Computed values

PBE predicts that germanium monosulfide (R3m) ([0001] axis strained uniaxially by +2%) has a strain energy E$_{s}$ of 0.612 meV per atom and a uniaxial stress (tension positive) of 0.507 GPa. rigid-ion Morse (force field) gives SiGeO$_{4}$ (P2$_{1}$/c) (+2.25% biaxial strain parallel to (001), zero out-of-plane strain) a strain energy E$_{s}$ of 16.13 meV per atom and an average in-plane stress (tensile positive) of 11.96 GPa. LDA predicts that zinc germanium nitride (R3m) ((0001)-plane biaxial strain: +1.6%) has a strain energy E$_{s}$ of 6.515 meV per atom and an average in-plane stress (tensile positive) of 5.867 GPa. PBEsol predicts that LuGaO$_{3}$ (P6$_{3}$/mmc) ([1$\bar{1}$00] axis strained uniaxially by -2.4%) has a strain energy E$_{s}$ of 4.069 meV per atom and a uniaxial stress (tension positive) of -4.471 GPa. PET-OMat-S (machine-learned potential) predicts that tetragonal WSi2 (I4/mmm) (-1% biaxial strain in the (001) plane) has a strain energy E$_{s}$ of 4.293 meV per atom and an average in-plane stress (tensile positive) of -5.046 GPa. PET-OMat-S (machine-learned potential) predicts that BeO (F-43m) (-0.8% biaxial strain in the (111) plane) has a strain energy E$_{s}$ of 1.377 meV per atom and an average in-plane stress (tensile positive) of -4.081 GPa. PET-OMAD-S (machine-learned potential) gives Ba$_{10}$N$_{5}$ClBr$_{4}$ (R$\bar{3}$m) ([11$\bar{2}$0] axis strained uniaxially by +0.75%) a strain energy E$_{s}$ of 0.195 meV per atom and a uniaxial stress (tension positive) of 0.301 GPa. MACE-MPA-0+D3(BJ) (machine-learned potential) predicts that Li$_{4}$TeSeO$_{8}$ (Amm2) ((001)-plane biaxial strain: +3%) has a strain energy E$_{s}$ of 5.158 meV per atom and an average in-plane stress (tensile positive) of 2.263 GPa.